Simulation summary

α-PbO2-type TiO2 with 1 Mg for Ti and 2 Sb for Ti in 8 formula units, lowest arrangement found, stress-free by HSE06 on r2SCAN+rVV10 geometries (remark: the same calculation in r2SCAN+rVV10 missed its lab check; these methods wrongly put other TiO2 phases below rutile; the α-PbO2-type cell's phonons weren't tested) => total-energy difference (this phase minus rutile) 12.1 meV per formula unit
polar orthorhombic (Pca21) ZrO2 with Ce on 6.25% of the cation sites, (001) film at -2% biaxial strain, one quasi-random Zr30Ce2O64 cell by r2SCAN+rVV10 => unit-cell volume per cation site 33.48 Å³, avg. polar displacement of anions vs. ideal fluorite lattice sites 0.294 Å, mean biaxial stress (tension positive) -9.5 GPa
Σ51 (551)[1-10] symmetric tilt grain boundary in bcc W by r2SCAN => shortest W–W interatomic distance 2.44 Å
hydrogen interstitial defect in a-In-Zn-O, In/Zn = 1/5, charge -1, as a hydroxyl whose O is bonded to Zn at 2.00 Å, Zn at 2.03 Å, Zn at 2.08 Å, with the next O 1.61 Å from H by r2SCAN (remark: a learned potential made the glass; this method's wavenumbers just missed their lab check) => harmonic ν(O-H) 2864 1/cm, d(O–H) 1.008 Å, Bader charge of H 0.61 e
fluorine adatom layer on the Ti5Si3(0001) surface exposing both silicon and titanium, 1.44 nm² cell by r2SCAN+rVV10//rev-vdW-DF2 (remark: not checked against measurements; the surface itself rearranges; run without spin, with rev-vdW-DF2's change with spin added) => mean reaction energy per adsorbate for forming the adlayer from F2(g), at 14.6 nm⁻² -4.19 eV
pristine Ru(0001), reaction [C2H3O2]* + Ru(tmm)(CO)3 → [C2H3O2]Ru(tmm)(CO)2* + CO (Ru(tmm)(CO)3 = tricarbonyl(trimethylenemethane)ruthenium) at a full inhibitor layer of acetic acid (bound by AcOH → C2H3O2* + ½ H2; 7.6 per nm²), 1.57 nm² cell by r2SCAN+rVV10 (remark: not checked against measurements) => ΔEr for forming the adsorbed products from the non-interacting reactants 1.41 eV, ΔE_rxn (separated reactants → separated products) 1.54 eV
Si replacing Mo at the (211) twin in C11b-structured MoSi2, one antisite atom per 0.85 nm² by RPBE (remark: not checked against measurements) => Rice-Wang change in cleavage energy per antisite atom, negative when the antisite atom embrittles, with the atom at its minimum-energy site on either fracture surface -2.02 eV
amorphous InGaZnO4 with 6.9 OH groups/nm², Cl atom (bonded to Al, and to Ga of the surface) of intact adsorbed AlCl3, coverage 0.86 per nm² by PBEsol ΔSCF on r2SCAN+rVV10 geometries (remark: its lab check passed, but had no case like this; one small patch, and a learned potential made the glass; the surface is metastable, as it has a lower form; a bond of the surface opens) => BE(Cl 2p3/2) relative to E_vac of the surface prior to adsorption (single-line experimental calibration) 203.98 eV